β-MoGe2 (space group I4/mmm), As substituting for Ge, 1 in 18 by r2SCAN meta-GGA -> energy of substitution 0.17 eV